DFT results

LiLa2Mg3 (P4332) by DFT (r2SCAN) => atomic volume 27.9 Å^3/atom
In3Te2Se2 (P-3m1) by optB86b-vdW => atomic volume 32.2 Å^3/atom